Simulation summary

* interstitial H in amorphous InGaZnO4, charge 0, with H bonded to Zn at 1.71 Å, Zn at 2.00 Å, and 2.22 Å from the nearest O: r2SCAN meta-GGA (remark: a learned potential made the glass) net Bader charge of H -0.15 e